- YNiGa4 (Cmcm): r2SCAN reflectivity for light of wavelength 450 nm 60 %, reflectivity for light of wavelength 550 nm 59 %, reflectivity for light of wavelength 633 nm 61 %, reflectivity for light of wavelength 650 nm 62 %
- 2-MnP4 (P-1): r2SCAN me* (18° from a*) 0.67 mₑ, electron effective mass at 15° from the normal to the ac plane 1.1 mₑ, effective electron mass at 16° to the c direction 4.2 mₑ